DFT results

Pb2CdSnTe4 [P4mm] by DFT-HSE06 (remark: doubtful: it includes the strain energy of another functional's geometry) => E_f -0.38 eV per atom